Calculated properties

When an anatase-phase TiO2/SnO2 superlattice with (100) interfaces (2 and 1 cation planes in turn, stress-free, space group Imma) is calculated with r²SCAN+rVV10 (remark: not checked against measurements), the fractional contribution of oxygen to the valence band edge is 0.96, the normalized projection of the CBM onto Ti atoms is 0.94 and the normalized projection of the CBM onto O atoms is 0.05. We ran r²SCAN+rVV10 on a periodic (111) heterostructure of alternating SrTiO3 and BaZrO3 perovskite layers (1 and 1 cation planes in turn, stress-free, space group I-4) (remark: not checked against measurements; its symmetry isn't settled) and found that its fractional contribution of oxygen to the valence band edge is 0.99, its normalized projection of the CBM onto Ti atoms is 0.72 and its normalized projection of the CBM onto Zr atoms is 0.20.